cubic CsLi2Sb (space group Fm-3m)
functional: LDA
volume: 26 Å³/atom

orthorhombic La2RuP (space group Amm2)
functional: r²SCAN
DOS near EF (about ±0.2 eV): 0.700 states/eV per atom
mean Fermi velocity ⟨vF⟩: 2.966 10⁵ m/s
polarization-averaged intraband plasma energy: 2.873 eV
direction-averaged resistivity scaling figure of merit (ρ0λ): 20.86 10⁻¹⁶ Ω m²

Pb3S2BrCl (space group Cm)
functional: PBEsol
longitudinal sound velocity vl (polycrystalline): 2.177 km/s
transverse sound velocity vt of the polycrystalline aggregate: 1.112 km/s
Debye temperature from elastic constants: 117.5 K

hexagonal ScRh3B2 (space group P6/mmm), +1.5% shear strain between [0001] and [1-100]
functional: r²SCAN
nearest-neighbor distance averaged over all atoms: 2.303 angstrom
distance from rhodium to the closest atom in its first coordination shell: 2.151 angstrom
longest Rh–neighbour distance in the first coordination sphere: 2.184 angstrom

monoclinic Sr2Ir2Zn3Cd (space group Pm)
functional: PBEsol
formation energy: -0.2 eV per atom

tetragonal TlInCd2F4Cl2 (space group I4mm), at 4 GPa
functional: r2SCAN-L
volume: 20 Å³/atom

tetragonal Cu2ZnI4 (space group P-42m)
functional: PET-OMat-S (machine-learned potential)
softest optical mode frequency at q = 0 (negative if unstable): 48.44 cm-1

monoclinic Fr4SeS5 (space group Cm)
functional: r²SCAN
formation energy: -1.0 eV per atom

tetragonal ZrNbCO (space group P4/mmm)
functional: MACE-MPA-0 (machine-learned potential)
Voigt–Reuss–Hill shear modulus: 90.58 GPa
modulus of elasticity (Hill average): 246.5 GPa
elastic stiffness constant C11: 429.5 GPa
elastic stiffness constant C12: 307.8 GPa
elastic stiffness constant C13: 169.4 GPa
elastic stiffness constant C33: 510.2 GPa

NiPt3Si8 (space group Pm-3m)
functional: MS-B86bl
DOS near EF (about ±0.4 eV): 0.315 states/eV per atom

tetragonal W2IrRh (space group P4/mmm)
functional: PBEsol
DOS near EF (about ±0.2 eV): 0.474 states/eV per atom
mean Fermi velocity ⟨vF⟩: 6.848 10⁵ m/s
Voigt–Reuss–Hill shear modulus: 188.4 GPa
modulus of elasticity (Hill average): 477.5 GPa
elastic stiffness constant C11: 690.5 GPa
elastic stiffness constant C12: 106.6 GPa

orthorhombic WMoIrCo (space group Pmmm)
functional: HISS
softest optical mode frequency at q = 0 (negative if unstable): 128.5 cm-1